| compound | space group | system | method | calculated band gap [eV] |
|---|---|---|---|---|
| InAl5Sb6 | #6 | (001) in-plane biaxial strain of -0.5% | HSE06@PBE | 1.60 |
| C12H8AuN5O3 | #5 | (001) in-plane biaxial strain of -0.75% | MGGAC | 1.60 |